With HSE06 hybrid DFT, we obtain for the Ta–La complex (TaHf–LaHf) in m-HfO2 (in its lowest form at each charge) (remark: not checked against measurements) a P_min (q = 0), lowest principal value of the elastic dipole tensor Pij (P > 0 for expansion) of 8.8 eV, an intermediate eigenvalue of the elastic dipole tensor in charge state 0 (positive for lattice expansion) of 15.2 eV and a P1 in the 0 charge state (elastic dipole principal values ordered P1 ≥ P2 ≥ P3, positive for dilatation of the crystal) of 18.9 eV.